gaseous IrCl(CO)⁺, doublet, cation of: carbonylchloroiridium
functional: ωB97X-D3(BJ)
E_ZPE: 0.266 eV

isolated neutral Nb–Ag atom pair, most stable electronic state found within the spin-unrestricted approach
functional: scalar-relativistic r²SCAN
N_α − N_β at R = 2.4 Å: 4

wurtzite Zn0.67Mg0.33O with La on 12.5% of the cation sites and compensating vacancies on 6.25% of the cation sites, stress-free, one quasi-random Zn23Mg16La6O48 cell
functional: DFT-r2SCAN
remark: the same calculation in r2SCAN+rVV10 missed its lab check
electronic dielectric constant in the basal plane: 3.68
ε_∞ parallel to c: 3.71

Mo [Im-3m, no. 229], substitutional Te
functional: DFT-r2SCAN
relaxation volume in a 216-site supercell: 4.0 Å^3
nearest defect atom–Mo distance: 2.79 Å
Bader charge of the Te defect atom: -0.68 e

W substitutional at the Se site of freestanding single-layer 2H-WSe2
functional: r²SCAN+rVV10
remark: not checked against measurements
formation energy when neutral (from bcc W and solid Se): 6.47 eV
neutral defect formation energy (W-rich): 5.66 eV
neutral defect formation energy (Se-rich): 8.09 eV

an O vacancy in amorphous In-Ga-Zn oxide (In:Ga:Zn = 1:1:2), Fermi level at the conduction band minimum, against ½O2
functional: HISS
remark: a learned potential made the glass; not checked against measurements
standard deviation over samples of the minimum E_form plus long-range migration barrier, charge state +2: 0.18 eV

zinc-blende SiGe [F-43m], interstitial H, an ordered alloy, charge -1
functional: DFT-r2SCAN
net Bader charge of one silicon atom located 1.6 Å from the centre of the defect: 0.86 e
average net Bader charge of 3 silicon atoms at a distance of 2.5 Å from the defect centre: 0.39 e
average net Bader charge of 3 germanium atoms at a distance of 2.7 Å from the defect centre: -0.37 e
average net Bader charge of 3 germanium atoms at a distance of 3.0 Å from the defect centre: -0.33 e
net Bader charge of one germanium atom located 4.2 Å from the centre of the defect: -0.26 e
average net Bader charge of 4 silicon atoms at a distance of 4.5 Å from the defect centre: 0.37 e

TiN [Fm-3m], F trapped at a vacancy of N, F next to 6 Ti and 12 N
functional: DFT-r2SCAN
net Bader charge of fluorine: -0.90 e
F Bader volume: 10.1 Å^3

perovskite SrTiO3 with 1 Bi for Sr and 1 Na for Sr in 4 formula units, lowest arrangement found, stress-free, space group Pm, pseudocubic axes a ≤ b ≤ c
functional: DFT-PBEsol
remark: not checked against measurements; omits the quantum motion that keeps real SrTiO3 non-polar; includes local shifts around the defects
mean polar displacement Δ_Ti along a: 0.025 Å
mean Ti polar displacement along the b axis: 0.000 Å
c component of the average Ti polar displacement: 0.201 Å

isolated neutral He–Pt atom pair, lowest electronic state found, relative to the separated-atom limit
functional: scalar-relativistic MP2
remark: not checked against measurements
E_int at R = 0.1 Å: 9523.7 eV
E_int at R = 0.125 Å: 6490.4 eV
E_int at R = 0.15 Å: 4618.5 eV
E_int at R = 0.2 Å: 2551.5 eV
E_int at R = 0.25 Å: 1555.3 eV
E_int at R = 0.3 Å: 1020.3 eV

the Σ35 (513)[11-2] symmetric tilt grain boundary in fcc Rh
functional: DFT-PBEsol
remark: the same calculation in r2SCAN missed its lab check
grain boundary energy per unit area: 1.496 J/m^2

BaIr2In9 [P6/mmm], r2SCAN structure
functional: LAK + Boltzmann transport with a constant mean free path
remark: not checked against measurements
transverse orbital magnetoresistance Δρ/ρ at Bλ = 100 T nm (averaged over three axes): 1.0 %
transverse orbital magnetoresistance Δρ/ρ at Bλ = 1000 T nm (averaged over three axes): 36 %
ordinary (orbital) longitudinal magnetoresistance averaged over three axes at a field–mean-free-path product of 100 T nm: 0.44 %
ordinary (orbital) longitudinal magnetoresistance averaged over three axes at a field–mean-free-path product of 1000 T nm: 14 %

gas-phase dissociative ionization e⁻ + n-C5H12 → nPr + C2H5⁺ + 2 e⁻, parent molecule: pentane
functional: CCSD(T)//ωB97X-D3(BJ)
thermochemical threshold at 0 K: 11.82 eV

elementary step AlClI3* → AlClI2* + I* at the Al/Rh-terminated (110) surface of RhAl
functional: harmonic transition-state theory on rev-vdW-DF2
remark: this method missed its lab check on barriers; a pose with a barely broken bond is lower; the saddle is mainly another motion than the bond's breaking; further bonds break past the saddle
log10 of the backward rate constant in site⁻¹ s⁻¹ at 300 °C and unit coverages: 4.7

N_O in the TiN(001)/a-Al2O3/TiN(001) stack with 5.2 excess O per nm², mixed Al/Ti site (2 Al, 1 Ti), 1.9 Å from the electrode's outermost plane at interface 1, 8.6×10¹³ cm⁻²
functional: DFT-PBEsol
remark: one site in one model; only its sign was checked against measurements
ΔΦ_e, positive for increasing effective work function: 0.04 eV

beta-Si3N4, Au interstitial, charge-state-specific ground-state geometry
functional: DD-r²SCAN
remark: not checked against measurements
lowest eigenvalue of the elastic dipole tensor in charge state +1, with the Fermi level at the VBM (positive for lattice expansion): 3.3 eV
elastic dipole tensor, middle principal component, q = +1, E_F at VBM, positive if the defect expands the lattice: 10.0 eV
maximum principal elastic dipole, charge +1, E_F − E_VBM = 0 (positive for expansion): 10.0 eV